NiSi (space group Pnma), randomly placed Ni atoms on Si sites, 3.1 per 100 lattice sites, or 6% of the Si sites, atoms at rest, averaged over directions by r2SCAN + Kubo-Greenwood on PBEsol geometries (remark: not checked against measurements; a cell changed shape, which a film might not allow) => residual resistivity 33.6 μΩ cm, residual resistivity per defect concentration 11 μΩ cm per % of sites
gas-phase protolysis Ir(acac)(CO)2 + H2O2 → Ir(OOH)(CO)2 + Hacac, Hacac: acetylacetone (enol), acac: acetylacetonate by ωB97X-D3(BJ) => Ir-O distance (reacting bond in the first reactant) 2.04 Å, Ir-O Mayer bond order (reacting bond in the first reactant) 0.94, Hirshfeld charge on the Ir in the first reactant 0.09 e, H-O distance (reacting bond in the second reactant) 0.97 Å, H-O Mayer bond order (reacting bond in the second reactant) 0.98